Q: What does r2SCAN with HSE06 band edges give for aluminum on the silicon site (Al_Si) in ZnBeSi2N4 (I-4) (site 2d at 0 0.5 0.75, in the growth that favours it most) (remark: further charges may be stable)?
A: The formation energy ΔE_f with the Fermi level at the center of the bandgap is 0.99 eV.

Q: What does r2SCAN+U+rVV10 give for CoMn2O6 (P-31m)?
A: The V/N is 10 Å³/atom.

Q: What does r2SCAN+rVV10 give for the (010) face of Ge4TeSe3 (Pmn21) (Ge termination above GeTeSe)?
A: The calculated band gap energy at the crystal face is 0.67 eV.

Task: estimate the r2SCAN with HSE06 band edges result for a native phosphorus interstitial (P_i) in Li4SrP2 (R-3m) (in the growth that favours it most) (remark: further charges may be stable).
Answer: formation energy (charge +3, Fermi level at VBM) 0.92 eV, formation energy (charge +2, Fermi level at VBM) 1.16 eV, formation energy (charge +1, Fermi level at VBM) 1.53 eV, formation energy (charge 0, Fermi level at VBM) 1.81 eV and formation energy (charge -1, Fermi level at VBM) 2.35 eV